Computed values

Q: What does DD-PBE0 on HSE06 geometries give for Sr substituting for Zr in m-zirconium(IV) oxide (charge -1, spin 1/2, about C1 symmetry, nucleus: Zr with 7 O at 2.05 to 2.25 Å, 3.14 Å from the atom with the most spin) (remark: this charge is never the stable one; the isotropic part lacks core polarization)?
A: The Zr-91 spin-dipolar hyperfine constant A_dip (A∥ = A_iso + 2A_dip) is 0.13 MHz.